Computed values

With B3LYP-D4/C-PCM with no outer waters, we obtain for aqueous [Ta(NO3)(OH)4(H2O)] (distorted octahedral, singlet, ligand bound by 1 O; ligand, in any protonation state: nitrate) a bond distance R(Ta–O) to the ligand of 2.285 angstrom, a shortest Ta–O(hydroxo) bond distance of 1.911 angstrom, a longest Ta–O(hydroxide) bond length of 1.918 angstrom and a Ta–O distance to the aqua ligand of 2.259 angstrom.
Calculations on [Ta(NO2)(OH)4(H2O)] in aqueous solution (distorted octahedral, singlet, ligand bound by 1 O; ligand, in any protonation state: nitrite) with B3LYP-D4/C-PCM with no outer waters yield a bond distance R(Ta–O) to the ligand of 2.189 angstrom, a shortest Ta–O(hydroxo) bond distance of 1.912 angstrom, a longest Ta–O(hydroxide) bond length of 1.935 angstrom and a Ta–O distance to the aqua ligand of 2.288 angstrom.